quaternary Heusler MnCoNiSn, +1% biaxial strain parallel to (001), zero out-of-plane strain by MACE-MPA-0 (machine-learned potential) => energy relative to the unstrained structure 2.683 meV atom⁻¹, mean in-plane stress (negative in compression) 3.053 GPa
TiCoIrSn (space group I-4m2, No. 119) by SevenNet-0 (machine-learned potential) (remark: doubtful: it relaxed to a cell whose proportions differ from the given one's by over 8%; without LO-TO splitting) => maximum zone-center phonon frequency (no LO-TO splitting) 184 1/cm
CuC2N2Se2 (space group P-1, No. 2), at the lattice parameters of CuC2N2S2 by HSE06+D3(BJ) => computed energy band gap 1.3 eV
Ba2Ga4Te3Se5 (space group Pm, No. 6) by PET-OMat-S (machine-learned potential) => VRH shear modulus G 13.16 GPa, Young's modulus (Voigt–Reuss–Hill average) 33.07 GPa, Γ-point frequency of the computational cell's topmost phonon branch 256.9 1/cm, enthalpy of mixing ΔH_mix from the Cccm end members BaGa2Te4 and BaGa2Se4 8.090 meV atom⁻¹, Poisson's ratio (Voigt–Reuss–Hill average) 0.257, vL (polycrystal) 2.893 km/s
Ga2SeSTe (space group Cc, No. 9) by WC (remark: doubtful) => conduction-band effective mass 0.39 mₑ
SrCuAsF (space group P4/nmm, No. 129), strained +2.25% in shear between [100] and [001] by HSE06 hybrid DFT => computed energy band gap 0.0 eV
lithium indium telluride (LiInTe2) (space group P-3m1, No. 164), under an applied pressure of 4 GPa by HSE06 hybrid DFT => wavenumber of the lowest-lying optical phonon at the Brillouin zone centre (negative if imaginary) 98.30 1/cm
MgCd2Se3 (space group P3m1, No. 156) by MN12-SX => computed direct band gap 1.865 eV
SrY2Al9 (space group R-3m) by r2SCAN meta-GGA => E_form -0.4 eV per atom
Sc2In3Ga3N8 (space group P3m1, No. 156) by r2SCAN meta-GGA => a 3.400 angstrom, c-axis lattice parameter 21.89 angstrom, density 5.724 g cm⁻³, average distance from each atom to its closest neighbor 2.030 angstrom
BSeCl (space group Amm2, No. 38), uniaxial strain ∥ [010]: -1% by rVV10 (remark: without LO-TO splitting) => maximum zone-center phonon frequency (no LO-TO splitting) 943 1/cm
ScGa2Al2N5 (space group R3m, No. 160) by GGA-PBEsol (remark: without LO-TO splitting) => maximum zone-center phonon frequency (no LO-TO splitting) 782 1/cm
Fe2Co2PtNi (space group P4/mmm, No. 123) by r2SCAN meta-GGA => computed energy band gap 0.0 eV
YNi4Cu (space group F-43m, No. 216) by r2SCAN meta-GGA => V/N 13 Å³ per atom
LaAgIn3 (space group I4mm, No. 107) by MACE-MPA-0 (machine-learned potential) => bulk elastic modulus 62 GPa
Cu2PtNiAl2 (space group P4mm, No. 99) by HSE06 hybrid DFT => wavenumber of the lowest-lying optical phonon at the Brillouin zone centre (negative if imaginary) 100.5 1/cm
BaNiZnCl6 (space group P312, No. 149) by DFT-LDA => total magnetic moment per atom 0.2 μB per atom
W4Mo (space group C2/m) by GGA-PBEsol => dimensionless electron–phonon coupling λel-ph 0.299, electron mean free path (EMFP) at room temperature 15.99 nm
ordered Sr0.25Ba0.75S (space group Cmmm, No. 65) by GGA-PBEsol => transverse sound velocity vt of the polycrystalline aggregate 2.557 km/s, θD from the mean sound velocity 270.4 K
Cd3Mg2S4Se (space group R3m) by DD-RSH-CAM+SOC => computed energy band gap 2.6 eV
Ta2VRu3Co3Pt3 (space group P-1, No. 2) by r2SCAN+rVV10 => E_form -0.4 eV per atom
Fe3CoMn2 (space group P4/mmm, No. 123), under an applied pressure of 10 GPa by r2SCAN meta-GGA (remark: doubtful) => V/N 11 Å³ per atom
hcp Ag (space group P63/mmc) by GGA-PBEsol => room-temperature resistivity 2 μΩ-cm [experiment: Ag (Fm-3m): resistivity = 1.59 μΩ cm (bulk)]
magnesium hexafluorotitanate (MgTiF6) (space group C2/m, No. 12) by HSE06 hybrid DFT => computed energy band gap 6.9 eV